First-principles data

We ran r2SCAN+rVV10 on the polar Pca2₁ phase of ZrO$_2$ with 6.25 cat.% La and H on 3.12% of anion sites (unstressed, disorder represented by a single Zr$_{30}$La$_2$O$_{62}$H$_2$ quasirandom cell) and found that its mean static k value at fixed strain is 25.2, its κ along the long axis a (static, fixed strain) is 21.5, its ε$_{22}$(0), electronic plus ionic, at fixed strain is 26.6 and its polar-axis (c) static dielectric constant, strain-clamped is 27.5.